With rev-vdW-DF2, we obtain for the band of the O-H stretch of weakly hydrogen-bonded OH bonded to Si (the higher in wavenumber of 2 such; 2 modes per cell) at the reacting site before the step O-SiMe3* + HfCl4 → O-HfCl3* + SiMe3Cl (earlier: SiMe3(NMe2) binds at O-H and loses NMe2 as HNMe2) on α-cristobalite SiO2(101) with 4.9 single silanols per nm² (1.6 nm² cell) a mean length of the stretching bonds of 0.977 Å.